First-principles data

1. TbInZrS5 (#62): r²SCAN+rVV10 (remark: 4f moments left out) net spin moment 0.00 Bohr magnetons per atom
2. In4Si (#147): r2SCAN net spin moment 0.00 Bohr magnetons per atom
3. ZrWMoO7 (P21): r²SCAN+rVV10 net spin moment 0.00 Bohr magnetons per atom
4. caesium metaphosphate (CsPO3) (#14): r2SCAN net spin moment 0.00 Bohr magnetons per atom
5. GaAlBN3 (#9): r2SCAN net spin moment 0.00 Bohr magnetons per atom
6. ZnCr2ZrSe6 (#51): r²SCAN+rVV10 (remark: the magnetic order is undecided) net spin moment 0.45 Bohr magnetons per atom
7. LiCuMgCrO4 (Cm): r²SCAN+U (remark: the magnetic order is undecided) net spin moment 0.00 Bohr magnetons per atom
8. Ca2CdO3 (#139): r²SCAN+rVV10 net spin moment 0.00 Bohr magnetons per atom
9. TlRhO3 (Pnma): r2SCAN net spin moment 0.00 Bohr magnetons per atom
10. Ir4PtBe16Ge3 (#215): r2SCAN net spin moment 0.00 Bohr magnetons per atom
11. Er2Al3N5 (#31): r2SCAN (remark: 4f moments left out) net spin moment 0.00 Bohr magnetons per atom
12. Ba3FeTiN4 (#15): r2SCAN net spin moment 0.00 Bohr magnetons per atom
13. Be6SiC4 (#115): r2SCAN net spin moment 0.00 Bohr magnetons per atom
14. YNbF6 (#6): r2SCAN net spin moment 0.00 Bohr magnetons per atom
15. TiAlAs2 (P3m1): r²SCAN+rVV10 (remark: the magnetic order is undecided) net spin moment 0.00 Bohr magnetons per atom
16. Co3RhBi4 (P-3m1): r2SCAN net spin moment 0.59 Bohr magnetons per atom